trigonal Si<sub>3</sub>N<sub>4</sub>(10-10) grown on InGaSb<sub>2</sub>(100) [zincblende (110)] by r2SCAN+rVV10 with HSE06 band edges => valence band lineup (Si<sub>3</sub>N<sub>4</sub> measured from InGaSb<sub>2</sub>) -1.97 eV, conduction band lineup (Si<sub>3</sub>N<sub>4</sub> measured from InGaSb<sub>2</sub>) 4.06 eV
SrZn<sub>2</sub>P<sub>2</sub>(0001) grown on InSe(0001) [P-6m2] by r2SCAN+rVV10 with HSE06 band edges => valence band lineup (SrZn<sub>2</sub>P<sub>2</sub> measured from InSe) 1.18 eV, conduction band lineup (SrZn<sub>2</sub>P<sub>2</sub> measured from InSe) 1.52 eV
AlN(11-20) grown on Ta<sub>2</sub>O<sub>5</sub>(100) by r2SCAN+rVV10 with HSE06 band edges => valence band lineup (AlN measured from Ta<sub>2</sub>O<sub>5</sub>) 0.708 eV, conduction band lineup (AlN measured from Ta<sub>2</sub>O<sub>5</sub>) 1.67 eV
Pn-3m Ag2O(110) on P3221 SiO2(01-11) by r2SCAN+rVV10 with HSE06 band edges => valence band lineup (Ag<sub>2</sub>O measured from SiO<sub>2</sub>) 2.80 eV, conduction band lineup (Ag<sub>2</sub>O measured from SiO<sub>2</sub>) -4.03 eV
rhombohedral MoS<sub>2</sub>(0001) grown on ScCl<sub>3</sub>(0001) by r2SCAN+rVV10 with HSE06 band edges => valence band lineup (MoS<sub>2</sub> measured from ScCl<sub>3</sub>) 3.20 eV, conduction band lineup (MoS<sub>2</sub> measured from ScCl<sub>3</sub>) -0.540 eV
Si<sub>2</sub>CN<sub>4</sub>(100) grown on ScAlN<sub>2</sub>(110) [wurtzite (10-10)] by r2SCAN+rVV10 with HSE06 band edges => valence band lineup (Si<sub>2</sub>CN<sub>4</sub> measured from ScAlN<sub>2</sub>) -0.817 eV, conduction band lineup (Si<sub>2</sub>CN<sub>4</sub> measured from ScAlN<sub>2</sub>) 0.742 eV
AlGaAs<sub>2</sub>(112) [zincblende (110)] grown on BaSnO<sub>3</sub>(110), fit 4 by r2SCAN+rVV10 with HSE06 band edges => valence band lineup (AlGaAs<sub>2</sub> measured from BaSnO<sub>3</sub>) 3.02 eV, conduction band lineup (AlGaAs<sub>2</sub> measured from BaSnO<sub>3</sub>) 2.19 eV
SrZnF<sub>4</sub>(001) grown on GaAs(110), fit 2 by r2SCAN+rVV10 with HSE06 band edges => valence band lineup (SrZnF<sub>4</sub> measured from GaAs) -4.99 eV, conduction band lineup (SrZnF<sub>4</sub> measured from GaAs) 1.36 eV
HfSiO<sub>4</sub>(101) grown on ZnSe<sub>2</sub>(110) by r2SCAN+rVV10 with HSE06 band edges => valence band lineup (HfSiO<sub>4</sub> measured from ZnSe<sub>2</sub>) -1.30 eV, conduction band lineup (HfSiO<sub>4</sub> measured from ZnSe<sub>2</sub>) 4.34 eV
TlBr(110) grown on SnO<sub>2</sub>(110) by r2SCAN+rVV10 with HSE06 band edges => valence band lineup (TlBr measured from SnO<sub>2</sub>) 1.77 eV, conduction band lineup (TlBr measured from SnO<sub>2</sub>) 0.766 eV
c-BN(110) grown on InTaO<sub>4</sub>(110) by r2SCAN+rVV10 with HSE06 band edges => valence band lineup (BN measured from InTaO<sub>4</sub>) 1.06 eV, conduction band lineup (BN measured from InTaO<sub>4</sub>) 1.50 eV
BiInO<sub>3</sub>(010) grown on BaSnO<sub>3</sub>(110), fit 2 by r2SCAN+rVV10 with HSE06 band edges => valence band lineup (BiInO<sub>3</sub> measured from BaSnO<sub>3</sub>) 0.877 eV, conduction band lineup (BiInO<sub>3</sub> measured from BaSnO<sub>3</sub>) 2.13 eV